Mg5PdIn2 (I4/mmm), -1% biaxial strain in the (001) plane by r²SCAN => ε$_⊥$ (normal to the (001) plane) 1.077 %
NiGaF$_6$ (R$\bar{3}$, No. 148), spins ferromagnetic by LDA => net magnetic moment μ 0.12 μB per atom
FeCoSi (P3m1, No. 156) by PBEsol+DMFT => maximum long-time d-shell magnetic moment in the paramagnetic phase 2.351 μ_B, maximum instantaneous local moment of a d shell 2.598 μ_B
Sr3Ge2O7 (I4/mmm) by optB86b-vdW => calculated lowest direct band-gap energy E$_{dir}$ 2.364 eV